Calculated properties

formula  space group  case  method  remark  result
amorphous indium gallium oxide with an atomic In:Ga ratio of 1:2  -  O atom (neighbours Ga at 1.88 Å (which has 5 O), Ga at 2.08 Å (5 O), In at 2.17 Å (5 O), In at 2.34 Å (5 O); 1.56 Å from the defect) at an O vacancy (charge +2; the missing O was bonded to 2 In and 1 Ga; nearest metals Ga at 2.0 Å, In at 2.1 Å, In at 2.5 Å, In at 3.0 Å and In at 3.2 Å)  r2SCAN with half a core hole  such values missed their lab check; a learned potential made the glass  shift of the onset of the O K-edge absorption (relative to the same atom without the defect) 0.24 eV; shift of the centroid of the O K-edge absorption (relative to the same atom without the defect) -0.07 eV
reaction Ir(cod)(Cp)* → Ir(cod)* + (Cp)* on Ir(111) precovered with 5.6 CO per nm²  -  1.61 nm² cell, cod: 1,5-cyclooctadiene  harmonic transition-state theory on r2SCAN+rVV10//rev-vdW-DF2  the same calculation in rev-vdW-DF2 missed its lab check on clean surfaces' barriers; the path may rise further; only an estimate, as no saddle converged; may be too fast, as any rise to the separated fragments isn't counted  log10 of the forward rate constant in s⁻¹ (200 °C) 6.8; log10 of the forward rate constant in s⁻¹ (300 °C) 7.7; log10 of the forward rate constant in s⁻¹ (400 °C) 8.3
a-SiOC (9 at.% C, H-free, Si42C10O64 supercell)  -  reaction Si-C + H2S → Si-SH + H-C of one molecule with one Si-C bond, one 1.97 Å Si–C bond chosen for a low-energy product, attacked Si bonded to 3 O + 1 C, leaving C bonded to 4 Si, its other bonds at 100°, 110° and 111° to the reacting bond  r2SCAN+rVV10  not checked against measurements; the glass is a bond-switching model  energy of the molecule beside the bond before it reacts (relative to the free gas and the empty glass) -0.45 eV
InAl3P4  P-43m  W on In's site, an ordered alloy  r2SCAN  the spin is unsure  unpaired electrons (charge +2) 1; unpaired electrons (charge +1) 2; unpaired electrons (charge -1) 0.0; local moment on the W atom (charge +2, in its PAW sphere) 0.82 μB; local moment on the W atom (charge +1, in its PAW sphere) 1.55 μB
pristine wurtzite ZnO(10-10)  -  surface O atom (bonded to H and 3 Zn; level with the adsorbate-free surface's top heavy atom) beside reacted HBr (split into Br (on Zn) and H (on O)), at a coverage of 0.75/nm²  r2SCAN ΔSCF on r2SCAN+rVV10 geometries  its lab check passed, but had no case like this; other products may be lower  core-level O 1s binding energy (from the vacuum level of the adsorbate-free surface, calibrated to one measured line) 537.57 eV; core-level O 1s binding-energy shift (relative to the substrate's own line) 2.10 eV; initial-state part of the O 1s shift (relative to the substrate's own line) 1.04 eV; final-state (screening) part of the O 1s shift (relative to the substrate's own line) 1.06 eV
amorphous oxide with a metal composition of In:Ga:Zn = 1:4:1  -  Ga atom (bonded to 4 O; 3.48 Å from the defect) (the higher in coupling of 2 such) at an O vacancy (charge +2; the missing O was bonded to 3 Ga; nearest metals Ga at 2.4 Å, Ga at 2.7 Å, Ga at 2.9 Å, Ga at 3.3 Å and Ga at 3.5 Å)  r2SCAN  such values missed their lab check; a learned potential made the glass  quadrupole coupling C_Q of ⁷¹Ga 22.1 MHz; field-gradient asymmetry η 0.22
oxygen interstitial defect in amorphous In-Ga-Zn oxide of metal composition In:Ga:Zn = 3:2:1  -  where it rests as peroxide at charge 0, bond lengths O–In 2.28, 2.43, 2.49 Å on one oxygen end and O–In 2.14, 2.20, 2.43 Å on the other  r2SCAN  a learned potential made the glass; not checked against measurements, and a related check on crystals missed; a single hole may be bound too weakly; one site in one model; a lower form of another sort isn't counted; the holes would rather be in the valence band  transition level below conduction band (-1/-2) 1.34 eV; transition level above valence band (-1/-2) -0.01 eV
hydroxyl-covered β-phase Ga2O3(010), terminal OH 5.8 nm⁻², bridging OH 5.8 nm⁻²  -  etch step *Ga + *OH + HF(g) + HF(g) → *Ga-F + HF(g) + H2O(g) (HF turning OH into H2O, with a second HF as the proton's relay), 1.37 nm² supercell  rev-vdW-DF2//r2SCAN+rVV10  not checked against measurements; a higher saddle may lie on the way; the saddle covers only a later part of the step  activation barrier (from the start of the path) 0.08 eV; transition-state energy (relative to the separated reactants) -1.41 eV